Calculated properties

Compound	Space group	Functional	Result
Nb-V-Zn compound NbVZn4	F-43m	r²SCAN	nearest neighbours (Zn–Zn) 2.47 Å; nearest neighbours (Nb–Zn) 2.90 Å; nearest neighbours (V–Zn) 2.90 Å
Cu3Ge5K2O14	P-1	r²SCAN	nearest neighbours (Ge–O) 1.74 Å; nearest neighbours (Cu–O) 1.91 Å; nearest neighbours (K–O) 2.71 Å
RbSH	R3m	r2SCAN+rVV10	nearest neighbours (H–S) 1.35 Å; nearest neighbours (Rb–S) 3.41 Å
sodium platinum silicide Na3Pt10Si5	R32	r²SCAN	nearest neighbours (Pt–Si) 2.36 Å; nearest neighbours (Na–Pt) 2.90 Å
Rb4YAc3Se8	R-3m	r2SCAN+rVV10	nearest neighbours (Y–Se) 2.94 Å; nearest neighbours (Ac–Se) 3.10 Å; nearest neighbours (Rb–Se) 3.44 Å
ClCuPSm	R-3m	r2SCAN+rVV10	nearest neighbours (Cu–P) 2.38 Å; nearest neighbours (Sm–P) 2.78 Å; nearest neighbours (Sm–Cl) 2.85 Å
silver zinc fluoride AgZn3F8	Cm	r²SCAN	nearest neighbours (Zn–F) 1.94 Å; nearest neighbours (Ag–F) 2.02 Å
Cr5Os	P4/mmm	r²SCAN	nearest neighbours (Cr–Cr) 2.52 Å; nearest neighbours (Cr–Os) 2.62 Å
C15H10Cl2N2O2	P-1	r2SCAN+rVV10	nearest neighbours (C–Cl) 1.73 Å
NaTl5I6	C2/m	r2SCAN+rVV10	nearest neighbours (Na–I) 3.23 Å; nearest neighbours (Tl–I) 3.44 Å
H2TeZr	R3m	r²SCAN	nearest neighbours (Zr–H) 2.10 Å; nearest neighbours (H–H) 2.14 Å; nearest neighbours (H–Te) 2.72 Å
Y-In compound Y3In5	Cmcm	r²SCAN	nearest neighbours (In–In) 3.00 Å; nearest neighbours (Y–In) 3.09 Å
La-Y-Mg compound LaY3Mg2	P4/mmm	r²SCAN	nearest neighbours (Y–Mg) 3.29 Å; nearest neighbours (La–Y) 3.68 Å
TaNbPd	I4mm	r²SCAN	nearest neighbours (Nb–Nb) 2.80 Å; nearest neighbours (Pd–Pd) 2.80 Å; nearest neighbours (Ta–Ta) 2.80 Å
Nb-Ni-Ru-Pt compound NbNiRuPt	Pmmm	r²SCAN	nearest neighbours (Nb–Ru) 2.65 Å; nearest neighbours (Ni–Pt) 2.65 Å
Ba7InO2Sb2	I4/mmm	r2SCAN+rVV10	nearest neighbours (Ba–O) 2.66 Å; nearest neighbours (Ba–Sb) 3.49 Å; nearest neighbours (Ba–In) 3.76 Å